At the GGA-PBEsol level, the band of the rock of GeH3 bonded to Ge (2 modes per cell) at the reacting site after the step GeH4(g) + Cl* → GeH3* + HCl(g) (at a surface Ge atom next to Si) on Cl-covered Si(001)-2×1 (2.4 nm² cell) (remark: the product may have lower forms) shows a harmonic wavenumber (intensity-weighted mean) of 456 cm-1.
According to r²SCAN, C on O's site next to Sr on Hf's site in monoclinic HfO2 (P21/c) (charge +2, at a 3-fold site of O, C1 symmetry, local vibrational mode: the 2nd highest of 3, mainly a stretch of O-C) (remark: its lab check passed, but had no case like this) has a harmonic wavenumber of 1088 cm-1, a harmonic wavenumber (¹³C in place of ¹²C at the defect's C) of 1059 cm-1 and a harmonic wavenumber (¹⁸O in place of ¹⁶O at an O 1.35 Å from the defect's C) of 1072 cm-1.
According to rev-vdW-DF2, the band of the antisymmetric Mo-O stretch of O bonded to Mo and Si (mixed with the Si-O stretch of OH bonded to Si; one mode per cell) at the reacting site after the step O-H* + O-MoCl4* → (O)2MoCl3* + HCl (earlier: MoCl5 binds at O-H and loses Cl as HCl) on amorphous SiO2 with 4.1 OH per nm² (1.5 nm² cell) (remark: such values missed their lab check in r2SCAN+rVV10; one small patch, and a learned potential made the glass; the product may have lower forms) has a harmonic wavenumber of 937 cm-1.
According to r2SCAN+rVV10, a gain peak (mostly the O-C stretch of CH3 bonded to O) in the infrared difference spectrum (after less before, reacting groups only, field normal to the surface, 20 cm-1 line width) of the step O-H* + Hf(MeCp)2Me(OMe) → O-Hf(MeCp)2(OMe)* + CH4 on hydroxyl-covered (0001) face of alpha-Al₂O₃ with 15.3 bridged OH groups/nm² (supercell cross-section 1.4 nm²) (remark: such values missed their lab check in r2SCAN+rVV10; the product may have lower forms) has a harmonic wavenumber of 1128 cm-1.
At the HSE06 at r2SCAN's lattice level, a complex of an Al-for-Si substitution and a B-for-Si substitution (Al(Si)–B(Si)) in 4H-SiC (4H polytype, charge -1, Cs symmetry, local vibrational mode: the 2nd highest of 3, mostly of atoms other than the defect's B, in a phonon gap) (remark: its lab check passed, but had no case like this) shows a harmonic wavenumber of 716 cm-1.
According to ωB97X-D3(BJ), gaseous WBr3 (name: tungsten tribromide) has a harmonic wavenumber (mode 1 of 6 in ascending order) of 50 cm-1, a harmonic wavenumber (mode 2 of 6 in ascending order) of 62 cm-1, a harmonic wavenumber (mode 3 of 6 in ascending order) of 63 cm-1, a harmonic wavenumber (mode 4 of 6 in ascending order) of 254 cm-1, a harmonic wavenumber (mode 5 of 6 in ascending order) of 308 cm-1 and a harmonic wavenumber (mode 6 of 6 in ascending order) of 308 cm-1.
At the rev-vdW-DF2 level, the band of the rock of CH3 bonded to C (mixed with the C-C stretch of CH3 bonded to C; the 3rd highest in wavenumber of 4 such; 5 modes per cell) at the reacting site after the step Hf(NEtMe)4 → Hf(NEtMe)3* + NEtMe* on bare (0001)-oriented β-Si₃N₄ surface (supercell cross-section 1.5 nm²) (remark: such values missed their lab check in r2SCAN+rVV10; the product may have lower forms) shows a harmonic wavenumber (intensity-weighted mean) of 1008 cm-1.
At the ωB97X-D3(BJ) level, gaseous CH3⁻ (singlet, anion of: methyl radical) shows a harmonic wavenumber (mode 1 of 6 in ascending order) of 806 cm-1, a harmonic wavenumber (mode 2 of 6 in ascending order) of 1437 cm-1, a harmonic wavenumber (mode 3 of 6 in ascending order) of 1437 cm-1, a harmonic wavenumber (mode 4 of 6 in ascending order) of 2926 cm-1, a harmonic wavenumber (mode 5 of 6 in ascending order) of 3009 cm-1 and a harmonic wavenumber (mode 6 of 6 in ascending order) of 3010 cm-1.
According to PBEsol at r2SCAN's lattice, a N interstitial (Nᵢ) in c-In₂O₃ (charge +3, C2 symmetry, local vibrational mode: the 3rd highest of 3) (remark: its lab check passed, but had no case like this) has a harmonic wavenumber of 851 cm-1.